DFT results

With optB86b-vdW, we obtain for MnPtSe3S in Pm (spins parallel) a volume of 19.9 Å³ per atom.
With r2SCAN, we obtain for YRuPO in P4/nmm ((001)-plane biaxial strain: +1%) a volume of 15.7 Å³ per atom.